| crystal | symmetry | system | functional | remark | heat of formation [eV/atom] |
|---|---|---|---|---|---|
| Ru2PdNiSiGe3 | No. 1 | ordered, space group P1, 17% unlike pairs | PET-OMat-S (machine-learned potential) | - | -0.35 |
| FeRuAu2O8 | I-4 | - | DFT (LDA) | doubtful: it includes the strain energy of another functional's geometry | -0.68 |